an extra Sn atom in amorphous W36Si14N50, relaxed from the largest voids, mean over sites | RPBE on r2SCAN geometries (remark: the same calculation in r2SCAN missed its lab check; a learned potential made the glass; an estimate, as the glass settled further at some sites; other atoms move most in some hops; some hops don't start from their lowest state; single hops understate the barrier to diffusion) | solution energy at the transition state of the lowest-barrier hop (bulk Sn reference): 3.47 eV